DFT (r2SCAN) run on In-Ga-Zn oxide (amorphous, 3:2:1 metal atomic ratio), Ga atom (bonded to 4 O; 3.85 Å from the defect) at interstitial H (charge -1; as H on metal; nearest metals In at 1.8 Å, In at 1.9 Å, In at 2.7 Å, In at 3.0 Å and Zn at 3.2 Å) (remark: not checked against measurements; a learned potential made the glass; usually not the lowest form at this charge; without the cell's charged background, about 0.2 eV higher per unit of positive charge; with the core hole its sign may differ) finished: initial-state ΔBE(Ga 1s) vs. the Ga mean in the defect-free film = 0.21 eV, initial-state Ga 1s core-level binding energy shift relative to the same atom in the defect-free structure = -0.12 eV
optB88-vdW//rev-vdW-DF2 run on reaction Si3H8* → SiH3SiH2* + SiH3* on Si-terminated MnP-type RhSi(011) (axes b < a < c) precovered with 4.4 PF3 per nm², supercell area of 1.58 nm² (remark: the same calculation in rev-vdW-DF2 missed its lab check on clean surfaces' barriers; an adsorbed state may be short-lived; only an estimate, as no saddle converged) finished: Ea of the reverse step, with the products adsorbed apart as the reference = 1.00 eV
PBEsol on rescaled r2SCAN geometries run on an extra F atom in amorphous W4N, mean over cells, most stable site half filled in equilibrium with ideal F2 gas (remark: not checked against measurements; a most stable site has a host atom moved to another place, and a lower one may have been missed; the glass itself settled at a site, which makes this unsure; a cell of the glass isn't fully settled; a learned potential made the glass) finished: decimal logarithm of the gas-phase pressure in bar at 25 °C = -60.1, decimal logarithm of the gas-phase pressure in bar at 100 °C = -46.2, decimal logarithm of the gas-phase pressure in bar at 400 °C = -21.8
a collision-limit estimate on PBE0-D3(BJ) with Lindemann falloff run on gas-phase reaction CH2CCHNH2 → CHCCHNH2 + H (remark: not checked against measurements) finished: log10 of the upper limit to the rate constant in s⁻¹ at 300 °C in 100 Pa of N2 = -14.5
r2SCAN on HSE06 geometries run on beta-trisilicon tetranitride, Hf_Si-V_N complex, charge -2, spin 1/2, on the N site with 3 Si at a mean 1.74 Å, about Cs symmetry, nucleus: Si with 4 N at 1.68 to 1.75 Å, 3.03 Å from the atom with the most spin, mean of 2 alike finished: net unpaired spin inside the atomic Voronoi polyhedron = 0.002 electrons
PBEsol on r2SCAN+rVV10 geometries run on a free-standing (111) film of 5 cation layers cut from cubic (fluorite, Fm-3m) CeO2, with 3 HF taken up on each face per 51 Å² cell (remark: not checked against measurements) finished: surface energy σ (mean of both faces, relative to the crystal and free HF at 0 K) = -0.29 J m⁻², energy with respect to fluorite-type bulk (Fm-3m) and isolated HF molecules at 0 K = -92.2 meV per cation, energy of adsorption on the initially bare film, per HF (negative when energetically favoured) = -1.185 eV
DD-PBE0 on HSE06 geometries run on cassiterite (tin(IV) oxide), Cr_Sn defect, charge -1, spin 3/2, about D2h symmetry, nucleus: Sn with 6 O at 2.04 to 2.09 Å, 3.68 Å from the atom with the most spin, mean of 4 alike finished: net unpaired spin inside the atomic Voronoi polyhedron = 0.002 electrons
RPBE on r2SCAN geometries run on VN (P-6m2), Ir migration by the vacancy mechanism, on V's site, paired with a vacancy of V, rich limits set by the pure elements or spontaneous vacancies, ignoring other compounds (remark: the same calculation in r2SCAN missed its lab check; diffusion in real samples may be far faster) finished: diffusion activation energy at the equilibrium vacancy concentration under V-rich conditions = 6.12 eV, diffusion activation energy at the equilibrium vacancy concentration under N-rich conditions = 4.18 eV